Calculated properties

Q: What does HSE give for tetragonal Rb₆Au₄BrCl [#139]?
A: The theoretical band gap is 1.2 eV.

Q: What does mBEEF give for tetragonal Ti₃Ir₂Pt [#123] (ε_biax = -2.4% in the (001) plane)?
A: The theoretical band gap is 0.0 eV.